formula & space group & functional & bulk elastic modulus [GPa] \\
\hline
Bi3O5 & C2/m, No. 12 & DFT-r2SCAN & 63 \\